* AuLi3Se2 (No. 72): HSE06 calculated E_gap 2.86 eV
* Sc2Sr3O5Se (No. 123): HSE06 calculated E_gap 4.22 eV
* Sb8Se9 (R-3m): r2SCAN+rVV10 calculated E_gap 0.00 eV
* Mg2Ga2Se3S2 (P-3m1): HSE06 calculated E_gap 1.59 eV
* C12H12Br2N8 (No. 15): HSE06 calculated E_gap 4.17 eV
* Na3RhF7 (Cm): r²SCAN calculated E_gap 0.57 eV
* C11H19Cl2FeN2PS (No. 2): HSE06 calculated E_gap 3.30 eV
* PuPtBaS3 (No. 63): r²SCAN calculated E_gap 0.15 eV